Within r2SCAN, PrB6 [Pm-3m] is found to have an elastic shear modulus of 124 GPa, a modulus of elasticity of 304 GPa, a lateral contraction ratio ν of 0.22, a D<sub>calc</sub> of 4.81 g/cm³, a hydrostatic bulk modulus of 182 GPa and an elastic anisotropy index Aᵁ of 1.4. In experiments on PrB6 (Pm-3m), the density is 4.84 g/cm³ (cubic, 298 K). Within r2SCAN, SrZnGaGe2 [I-4m2] is found to have an elastic shear modulus of 25.5 GPa, a modulus of elasticity of 66.7 GPa, a lateral contraction ratio ν of 0.31, a D<sub>calc</sub> of 5.75 g/cm³, a hydrostatic bulk modulus of 58.4 GPa and an elastic anisotropy index Aᵁ of 0.54. Within r2SCAN, Ba2Al3Ge [Pmm2] is found to have an elastic shear modulus of 34.1 GPa, a modulus of elasticity of 81.0 GPa, a lateral contraction ratio ν of 0.19, a D<sub>calc</sub> of 3.93 g/cm³, a hydrostatic bulk modulus of 42.2 GPa and an elastic anisotropy index Aᵁ of 0.17. Within r2SCAN, rhombohedral CoPdSi<sub>4</sub> [R-3m, No. 166] is found to have an elastic shear modulus of 50.5 GPa, a modulus of elasticity of 137 GPa, a lateral contraction ratio ν of 0.36, a D<sub>calc</sub> of 5.48 g/cm³, a hydrostatic bulk modulus of 165 GPa and an elastic anisotropy index Aᵁ of 1.4. Within r2SCAN, rhombohedral Cu<sub>8</sub>GaSc<sub>3</sub> [R3m, No. 160] is found to have an elastic shear modulus of 46.5 GPa, a modulus of elasticity of 124 GPa, a lateral contraction ratio ν of 0.33, a D<sub>calc</sub> of 6.92 g/cm³, a hydrostatic bulk modulus of 121 GPa and an elastic anisotropy index Aᵁ of 0.19. Within r2SCAN, monoclinic Ag<sub>2</sub>CdS<sub>3</sub>SiTe [Cm, No. 8] is found to have an elastic shear modulus of 16.2 GPa, a modulus of elasticity of 44.1 GPa, a lateral contraction ratio ν of 0.36, a D<sub>calc</sub> of 4.98 g/cm³, a hydrostatic bulk modulus of 52.1 GPa and an elastic anisotropy index Aᵁ of 0.69. tetragonal Fe<sub>5</sub>HfTa<sub>4</sub> [P4/mmm, No. 123] was studied in r2SCAN, where its elastic shear modulus equals 85.5 GPa, its modulus of elasticity equals 224 GPa, its lateral contraction ratio ν equals 0.31, its D<sub>calc</sub> equals 13.5 g/cm³, its hydrostatic bulk modulus equals 195 GPa and its elastic anisotropy index Aᵁ equals 0.09. Within r2SCAN, MnZn7 [Fm-3m] is found to have an elastic shear modulus of 41.6 GPa, a modulus of elasticity of 108 GPa, a lateral contraction ratio ν of 0.30, a D<sub>calc</sub> of 7.64 g/cm³, a hydrostatic bulk modulus of 91.4 GPa and an elastic anisotropy index Aᵁ of 0.10. Within r2SCAN, tetragonal Cr<sub>4</sub>Hf<sub>4</sub>Si<sub>7</sub> [I4/mmm, No. 139] is found to have an elastic shear modulus of 109 GPa, a modulus of elasticity of 262 GPa, a lateral contraction ratio ν of 0.20, a D<sub>calc</sub> of 8.33 g/cm³, a hydrostatic bulk modulus of 143 GPa and an elastic anisotropy index Aᵁ of 0.02. Within r2SCAN+rVV10, Sb8Se3 [R-3m] is found to have an elastic shear modulus of 24.2 GPa, a modulus of elasticity of 59.9 GPa, a lateral contraction ratio ν of 0.24, a D<sub>calc</sub> of 6.25 g/cm³, a hydrostatic bulk modulus of 33.1 GPa and an elastic anisotropy index Aᵁ of 2.8. Within r2SCAN, MgMo2Rh3 [P4/mmm] is found to have an elastic shear modulus of 111 GPa, a modulus of elasticity of 282 GPa, a lateral contraction ratio ν of 0.27, a D<sub>calc</sub> of 9.94 g/cm³, a hydrostatic bulk modulus of 204 GPa and an elastic anisotropy index Aᵁ of 0.64. Ba9Bi3N2 [P-3m1] was studied in r2SCAN+rVV10, where its elastic shear modulus equals 17.7 GPa, its modulus of elasticity equals 44.1 GPa, its lateral contraction ratio ν equals 0.24, its D<sub>calc</sub> equals 6.27 g/cm³, its hydrostatic bulk modulus equals 28.7 GPa and its elastic anisotropy index Aᵁ equals 0.03.